{"compound": "RbLi2Ga2(BO3)3", "space_group": "P2/c", "system": "at 300 K", "method": "DFT (r2SCAN)", "frequency below which heat is carried in 100 nm grains (50%) [cm-1]": 79, "frequency below which heat is carried in 100 nm grains (90%) [cm-1]": 218}
{"compound": "AuSeO4", "space_group": "P-1, triclinic", "system": "T/K = 300", "method": "r²SCAN+rVV10", "frequency below which heat is carried in 100 nm grains (90%) [cm-1]": 181}
{"compound": "Ta3LaO9", "space_group": "Pnma, orthorhombic", "system": "T/K = 300", "method": "DFT (r2SCAN)", "frequency below which heat is carried in 100 nm grains (50%) [cm-1]": 89, "frequency below which heat is carried in 100 nm grains (90%) [cm-1]": 384}
{"compound": "AlKP4O12", "space_group": "C2/m, monoclinic", "system": "T/K = 600", "method": "DFT (r2SCAN)", "frequency below which heat is carried in 100 nm grains (50%) [cm-1]": 134, "frequency below which heat is carried in 100 nm grains (90%) [cm-1]": 721}
{"compound": "Rb3V5O14", "space_group": "P31m", "system": "at 300 K", "method": "DFT (r2SCAN)", "frequency below which heat is carried in 100 nm grains (50%) [cm-1]": 84}
{"compound": "Be2RbF5", "space_group": "C2, monoclinic", "system": "T/K = 300", "method": "DFT (r2SCAN)", "frequency below which heat is carried in 100 nm grains (50%) [cm-1]": 82}
{"compound": "rubidium metavanadate", "space_group": "Pbcm, orthorhombic", "system": "T/K = 300", "method": "DFT (r2SCAN)", "frequency below which heat is carried in 100 nm grains (50%) [cm-1]": 211}
{"compound": "NaPrSe2O8", "space_group": "P-1, triclinic", "system": "T/K = 300", "method": "DFT (r2SCAN)", "frequency below which heat is carried in 100 nm grains (90%) [cm-1]": 379}
{"compound": "KNiAl2(PO4)3·2H2O", "space_group": "C2/c, monoclinic", "system": "T/K = 300", "method": "r²SCAN+U", "frequency below which heat is carried in 100 nm grains (50%) [cm-1]": 93}
{"compound": "GeSi2O6", "space_group": "C2/c, monoclinic", "system": "T/K = 600", "method": "DFT (r2SCAN)", "frequency below which heat is carried in 100 nm grains (50%) [cm-1]": 115, "frequency below which heat is carried in 100 nm grains (90%) [cm-1]": 415}
{"compound": "SrPO3F", "space_group": "P21/c", "system": "at 600 K", "method": "DFT (r2SCAN)", "frequency below which heat is carried in 100 nm grains (50%) [cm-1]": 65, "frequency below which heat is carried in 100 nm grains (90%) [cm-1]": 562}
{"compound": "α-GaPO4", "space_group": "P3121", "system": "at 600 K", "method": "DFT (r2SCAN)", "frequency below which heat is carried in 100 nm grains (50%) [cm-1]": 62}
{"compound": "PbBAsO5", "space_group": "P31, trigonal", "system": "T/K = 300", "method": "DFT (r2SCAN)", "frequency below which heat is carried in 100 nm grains (50%) [cm-1]": 209}
{"compound": "Sc5Gd3O12", "space_group": "Ia-3d, cubic", "system": "T/K = 300", "method": "DFT (r2SCAN)", "frequency below which heat is carried in 100 nm grains (50%) [cm-1]": 46, "frequency below which heat is carried in 100 nm grains (90%) [cm-1]": 271}
{"compound": "platinum dinitrate", "space_group": "P21/c, monoclinic", "system": "T/K = 300", "method": "r²SCAN+rVV10", "frequency below which heat is carried in 100 nm grains (90%) [cm-1]": 123}
{"compound": "LaC2IO6", "space_group": "C2/c", "system": "at 300 K", "method": "DFT (r2SCAN)", "frequency below which heat is carried in 100 nm grains (90%) [cm-1]": 151}
{"compound": "lanthanum(III) hypophosphite", "space_group": "P-1, triclinic", "system": "T/K = 300", "method": "DFT (r2SCAN)", "frequency below which heat is carried in 100 nm grains (90%) [cm-1]": 120}
{"compound": "Nd2Co(SO4)2(TeO3)2", "space_group": "P-1", "system": "at 300 K", "method": "r²SCAN+U", "frequency below which heat is carried in 100 nm grains (90%) [cm-1]": 188}
{"compound": "MnMgP2O7", "space_group": "C2, monoclinic", "system": "T/K = 300", "method": "r²SCAN+U", "frequency below which heat is carried in 100 nm grains (50%) [cm-1]": 175, "frequency below which heat is carried in 100 nm grains (90%) [cm-1]": 479}
{"compound": "RbLuS2O8", "space_group": "P2/c, monoclinic", "system": "T/K = 600", "method": "DFT (r2SCAN)", "frequency below which heat is carried in 100 nm grains (90%) [cm-1]": 1149}
{"compound": "potassium silver carbonate", "space_group": "Ibca, orthorhombic", "system": "T/K = 300", "method": "DFT (r2SCAN)", "frequency below which heat is carried in 100 nm grains (90%) [cm-1]": 142}
{"compound": "ErCsP2O7", "space_group": "P21/c, monoclinic", "system": "T/K = 300", "method": "DFT (r2SCAN)", "frequency below which heat is carried in 100 nm grains (50%) [cm-1]": 50}
{"compound": "CuF3", "space_group": "Im-3", "system": "at 600 K", "method": "DFT (r2SCAN)", "frequency below which heat is carried in 100 nm grains (50%) [cm-1]": 95, "frequency below which heat is carried in 100 nm grains (90%) [cm-1]": 341}